First-principles data

Within DFT-PBEsol, LiGa2 [P6/mmm] is found to have a lattice parameter c of 3.008 Å and a ⟨d⟩ from the Li site to its 12 NNs of 2.922 Å.

HCdOF [P63mc] was studied in DFT-PBE (remark: doubtful), where its lattice parameter c equals 9.366 Å.

ordered CoGe0.25Si0.75 [R3] (+1% strain applied along the [11-20] axis) was studied in DFT-PBE, where its lattice parameter c equals 7.797 Å, its mass per unit volume equals 7.165 g/cc, its mean nearest-neighbour (NN) spacing equals 2.337 Å, its minimum first-shell distance around Co equals 2.321 Å, its longest Co–X distance (X = first-shell neighbor) equals 2.816 Å and its strain averaged over the two transverse directions equals -0.273 %.

Within DFT-PBE, ordered Ge0.2Si0.8 [R-3m] ((0001) biaxial strain, ε = -1.5%) is found to have a lattice parameter c of 48.04 Å, a mass per unit volume of 2.995 g/cc, a mean nearest-neighbour (NN) spacing of 2.362 Å, a minimum first-shell distance around Ge of 2.378 Å and a longest Ge–X distance (X = first-shell neighbor) of 2.422 Å.

Within DFT-PBE, Al5In2 [R-3m] (-1.2% strain applied along the [11-20] axis) is found to have a lattice parameter c of 51.33 Å, a mass per unit volume of 4.356 g/cc, a mean nearest-neighbour (NN) spacing of 2.871 Å, a minimum first-shell distance around In of 3.014 Å, a longest In–X distance (X = first-shell neighbor) of 3.275 Å and a strain averaged over the two transverse directions of 0.731 %.

Within DFT-PBE, Cs4BiTaF12 [P-3m1] (remark: doubtful) is found to have a lattice parameter c of 10.89 Å.

hcp rhodium metal [P6_3/mmc] (+2.4% strain applied along the [11-20] axis) was studied in DFT-PBE, where its lattice parameter c equals 4.355 Å, its mass per unit volume equals 12.00 g/cc, its mean nearest-neighbour (NN) spacing equals 2.690 Å, its minimum first-shell distance around Rh equals 2.690 Å, its longest Rh–X distance (X = first-shell neighbor) equals 2.790 Å and its strain averaged over the two transverse directions equals -0.663 %. Experimentally, unstrained Rh (fcc, Fm-3m) has a density of 12.44 g/cm³ (293 K).

Within DFT-PBEsol, HgBa2Ca2Zn3O8 [P4/mmm] (+1.6% uniaxial strain along [100]) is found to have a lattice parameter c of 15.30 Å, a mass per unit volume of 6.071 g/cc, a mean nearest-neighbour (NN) spacing of 2.132 Å, a minimum first-shell distance around Hg of 2.000 Å, a longest Hg–X distance (X = first-shell neighbor) of 2.000 Å and a strain averaged over the two transverse directions of -0.548 %.

β-silicon nitride ((10-10) biaxial strain, ε = +1%) was studied in DFT-PBEsol, where its lattice parameter c equals 2.940 Å, its mass per unit volume equals 3.137 g/cc, its mean nearest-neighbour (NN) spacing equals 1.741 Å, its minimum first-shell distance around N equals 1.735 Å, its longest N–X distance (X = first-shell neighbor) equals 1.752 Å and its lattice strain perpendicular to the (10-10) planes equals -0.741 %. Experimentally, unstrained Si3N4 (hexagonal, P63/m) has a = 7.608, c = 2.911 Å (298 K, hexagonal form with the shorter c axis). Experimentally, unstrained Si3N4 (β, hexagonal, P63/m) has a density of 3.19 g/cm³ (theoretical density).

Within DFT (r2SCAN), NbP (niobium phosphide) [P-6m2] ((10-10) biaxial strain, ε = -0.75%) is found to have a lattice parameter c of 3.298 Å, a mass per unit volume of 6.491 g/cc, a mean nearest-neighbour (NN) spacing of 2.532 Å, a minimum first-shell distance around Nb of 2.532 Å, a longest Nb–X distance (X = first-shell neighbor) of 2.537 Å and a lattice strain perpendicular to the (10-10) planes of 0.674 %. Experiment gives unstrained NbP (tetragonal, I41md) a density of 6.5 g/cm³ (298 K).

Within DFT-PBE, AuK2F4 [C2/m] (starting from the P2/c structure) (remark: doubtful) is found to have a lattice parameter c of 6.660 Å and a minimum distance from Au to any other atom of 2.050 Å.

Within DFT-PBE, Ba2FeTaO6 (barium iron tantalate) [P4/mmm] (+2.4% strain applied along the [100] axis) (remark: not the ground state) is found to have a lattice parameter c of 8.447 Å, a mass per unit volume of 7.192 g/cc, a mean nearest-neighbour (NN) spacing of 2.165 Å, a minimum first-shell distance around Ba of 2.784 Å, a longest Ba–X distance (X = first-shell neighbor) of 3.089 Å and a strain averaged over the two transverse directions of -0.727 %.

InSc6N7 [R-3m] (+2.25% strain applied along the [11-20] axis) was studied in DFT-PBE, where its lattice parameter c equals 54.73 Å, its mass per unit volume equals 4.807 g/cc, its mean nearest-neighbour (NN) spacing equals 2.251 Å, its minimum first-shell distance around Sc equals 2.234 Å, its longest Sc–X distance (X = first-shell neighbor) equals 2.299 Å and its strain averaged over the two transverse directions equals -0.428 %.

Within DFT-PBE, HgLiSi12 [P6/mmm] (remark: doubtful) is found to have a lattice parameter c of 10.67 Å.

Sr2HfTiO6 [Pmm2] was studied in DFT-PBEsol (remark: doubtful), where its lattice parameter c equals 4.079 Å and its ⟨d⟩ from the Hf site to its 6 NNs equals 2.044 Å.

ScI3O9 [P6_3] was studied in DFT-PBEsol (remark: doubtful), where its lattice parameter c equals 5.101 Å.

Sn3Ge4C [P3m1] ((10-10) biaxial strain, ε = -1.5%) was studied in DFT-PBE, where its lattice parameter c equals 13.47 Å, its mass per unit volume equals 5.619 g/cc, its mean nearest-neighbour (NN) spacing equals 2.398 Å, its minimum first-shell distance around Ge equals 2.026 Å, its longest Ge–X distance (X = first-shell neighbor) equals 2.661 Å and its lattice strain perpendicular to the (10-10) planes equals 0.952 %.

ε-tantalum nitride [P-62m] ((10-10) biaxial strain, ε = -1.5%) was studied in DFT (r2SCAN), where its lattice parameter c equals 2.869 Å, its mass per unit volume equals 14.46 g/cc, its mean nearest-neighbour (NN) spacing equals 2.072 Å, its minimum first-shell distance around Ta equals 2.029 Å, its longest Ta–X distance (X = first-shell neighbor) equals 2.157 Å and its lattice strain perpendicular to the (10-10) planes equals 1.072 %. Experimentally, unstrained TaN (ε, hexagonal, P-62m) has a = 5.191, c = 2.906 Å and a density of 13800 kg/m³.

Pd5PtFe6 [P4/mmm] (-0.8% strain applied along the [100] axis) was studied in DFT-PBE, where its lattice parameter c equals 22.74 Å, its mass per unit volume equals 10.66 g/cc, its mean nearest-neighbour (NN) spacing equals 2.686 Å, its minimum first-shell distance around Pt equals 2.686 Å, its longest Pt–X distance (X = first-shell neighbor) equals 2.709 Å and its strain averaged over the two transverse directions equals 0.198 %.

LuSi2NbO8 [I-4m2] (+1.2% biaxial strain in the (100) plane) was studied in DFT-PBEsol, where its lattice parameter c equals 5.998 Å, its mass per unit volume equals 5.726 g/cc, its mean nearest-neighbour (NN) spacing equals 1.719 Å, its minimum first-shell distance around O equals 1.636 Å, its longest O–X distance (X = first-shell neighbor) equals 1.650 Å and its lattice strain perpendicular to the (100) planes equals -0.595 %.

Within DFT-PBE, PtCoNiAl [P4mm] (remark: doubtful) is found to have a lattice parameter c of 6.450 Å.

21R-silicon carbide ((10-10) biaxial strain, ε = -0.8%) was studied in DFT-PBEsol, where its lattice parameter c equals 52.47 Å, its mass per unit volume equals 3.259 g/cc, its mean nearest-neighbour (NN) spacing equals 1.877 Å, its minimum first-shell distance around C equals 1.877 Å, its longest C–X distance (X = first-shell neighbor) equals 1.885 Å and its lattice strain perpendicular to the (10-10) planes equals 0.287 %. Experiment gives unstrained SiC (21R, R3m) a = 3.08, c = 52.89 Å. Experiment gives unstrained SiC (α, P63mc) a density of 3.2 g/cm³ (ceramic, sintered).

ordered InP0.5Sb0.5 [P3m1] ((10-10) biaxial strain, ε = -1.2%) was studied in DFT-PBEsol, where its lattice parameter c equals 7.113 Å, its mass per unit volume equals 5.445 g/cc, its mean nearest-neighbour (NN) spacing equals 2.601 Å, its minimum first-shell distance around In equals 2.533 Å, its longest In–X distance (X = first-shell neighbor) equals 2.792 Å and its lattice strain perpendicular to the (10-10) planes equals 1.014 %.

PF5 [P63/mmc] was studied in r2SCAN+D3(BJ), where its lattice parameter c equals 5.936 Å, its mass per unit volume equals 2.811 g/cc, its mean nearest-neighbour (NN) spacing equals 1.557 Å, its minimum first-shell distance around P equals 1.537 Å and its longest P–X distance (X = first-shell neighbor) equals 1.597 Å. Experimentally, it has a = 5.563, c = 6.176 Å (hexagonal, frozen solid).